gaseous BCl(OH), name: chloro(hydroxo)boron | binary-encounter-Bethe (BEB) theory on G0W0 levels//ωB97X-D3(BJ) (remark: not checked against measurements) | Maxwell-averaged electron ionisation rate coefficient ⟨σv⟩ at T_e = 2 eV 1.8e-16 m³/s | Maxwell-averaged electron ionisation rate coefficient ⟨σv⟩ at T_e = 3 eV 1.4e-15 m³/s | Maxwell-averaged electron ionisation rate coefficient ⟨σv⟩ at T_e = 5 eV 9.1e-15 m³/s | Maxwell-averaged electron ionisation rate coefficient ⟨σv⟩ at T_e = 10 eV 4.8e-14 m³/s
gaseous PtO, name: platinum monoxide | binary-encounter-Bethe (BEB) theory on G0W0 levels//ωB97X-D3(BJ) (remark: not checked against measurements) | Maxwell-averaged electron ionisation rate coefficient ⟨σv⟩ at T_e = 2 eV 3e-16 m³/s | Maxwell-averaged electron ionisation rate coefficient ⟨σv⟩ at T_e = 3 eV 2.3e-15 m³/s | Maxwell-averaged electron ionisation rate coefficient ⟨σv⟩ at T_e = 5 eV 1.3e-14 m³/s | Maxwell-averaged electron ionisation rate coefficient ⟨σv⟩ at T_e = 10 eV 6.3e-14 m³/s
gaseous Mo(C6H6)(CO)2, name: (benzene)dicarbonylmolybdenum | binary-encounter-Bethe (BEB) theory on G0W0 levels//ωB97X-D3(BJ) (remark: not checked against measurements) | Maxwell-averaged electron ionisation rate coefficient ⟨σv⟩ at T_e = 2 eV 2.3e-15 m³/s | Maxwell-averaged electron ionisation rate coefficient ⟨σv⟩ at T_e = 3 eV 1.1e-14 m³/s | Maxwell-averaged electron ionisation rate coefficient ⟨σv⟩ at T_e = 5 eV 5.2e-14 m³/s | Maxwell-averaged electron ionisation rate coefficient ⟨σv⟩ at T_e = 10 eV 2.2e-13 m³/s
gaseous MgCl(NH2), name: amidochloromagnesium | binary-encounter-Bethe (BEB) theory on G0W0 levels//ωB97X-D3(BJ) (remark: not checked against measurements) | Maxwell-averaged electron ionisation rate coefficient ⟨σv⟩ at T_e = 2 eV 3.2e-16 m³/s | Maxwell-averaged electron ionisation rate coefficient ⟨σv⟩ at T_e = 3 eV 2.5e-15 m³/s | Maxwell-averaged electron ionisation rate coefficient ⟨σv⟩ at T_e = 5 eV 1.5e-14 m³/s | Maxwell-averaged electron ionisation rate coefficient ⟨σv⟩ at T_e = 10 eV 7.3e-14 m³/s
gaseous Mo(NCMe)2, name: bis(acetonitrile)molybdenum | binary-encounter-Bethe (BEB) theory on G0W0 levels//ωB97X-D3(BJ) (remark: not checked against measurements) | Maxwell-averaged electron ionisation rate coefficient ⟨σv⟩ at T_e = 2 eV 1.1e-15 m³/s | Maxwell-averaged electron ionisation rate coefficient ⟨σv⟩ at T_e = 3 eV 6.8e-15 m³/s | Maxwell-averaged electron ionisation rate coefficient ⟨σv⟩ at T_e = 5 eV 3.5e-14 m³/s | Maxwell-averaged electron ionisation rate coefficient ⟨σv⟩ at T_e = 10 eV 1.6e-13 m³/s
gaseous Pt(OAc)2, name: bis(acetato)platinum | binary-encounter-Bethe (BEB) theory on G0W0 levels//ωB97X-D3(BJ) (remark: not checked against measurements) | Maxwell-averaged electron ionisation rate coefficient ⟨σv⟩ at T_e = 2 eV 6e-16 m³/s | Maxwell-averaged electron ionisation rate coefficient ⟨σv⟩ at T_e = 3 eV 4.5e-15 m³/s | Maxwell-averaged electron ionisation rate coefficient ⟨σv⟩ at T_e = 5 eV 2.8e-14 m³/s | Maxwell-averaged electron ionisation rate coefficient ⟨σv⟩ at T_e = 10 eV 1.5e-13 m³/s
gaseous RhCp2, name: bis(cyclopentadienyl)rhodium | binary-encounter-Bethe (BEB) theory on G0W0 levels//ωB97X-D3(BJ) (remark: not checked against measurements) | Maxwell-averaged electron ionisation rate coefficient ⟨σv⟩ at T_e = 2 eV 2.9e-15 m³/s | Maxwell-averaged electron ionisation rate coefficient ⟨σv⟩ at T_e = 3 eV 1.4e-14 m³/s | Maxwell-averaged electron ionisation rate coefficient ⟨σv⟩ at T_e = 5 eV 6.4e-14 m³/s | Maxwell-averaged electron ionisation rate coefficient ⟨σv⟩ at T_e = 10 eV 2.7e-13 m³/s
gaseous GeCl2(NEt2), name: dichloro(diethylamido)germanium | binary-encounter-Bethe (BEB) theory on G0W0 levels//ωB97X-D3(BJ) (remark: not checked against measurements) | Maxwell-averaged electron ionisation rate coefficient ⟨σv⟩ at T_e = 2 eV 6.2e-16 m³/s | Maxwell-averaged electron ionisation rate coefficient ⟨σv⟩ at T_e = 3 eV 5e-15 m³/s | Maxwell-averaged electron ionisation rate coefficient ⟨σv⟩ at T_e = 5 eV 3.3e-14 m³/s | Maxwell-averaged electron ionisation rate coefficient ⟨σv⟩ at T_e = 10 eV 1.7e-13 m³/s